crystal, space group, system, method, remark, calculated lowest direct band-gap energy E_dir [eV], experiment
GaB3N3As, "Cm, monoclinic", -, HSE06@PBE, -, 1.302, -
sodium hexafluorobismuthate, "Fm-3m, cubic", "(0 0 1) face, 4.3 Å film", r2SCAN, doubtful, 3.981, -
zirconium orthosilicate, "I-4m2, tetragonal", "(1 0 0) face, 7.4 Å film", PBE, -, 3.333, -
ilmenite-type zinc metatitanate, "R-3, rhombohedral", "(0001) face, 13.8 Å film", PBE+U, -, 3.517, bulk ZnTiO3 (R-3): band gap = 3.1 eV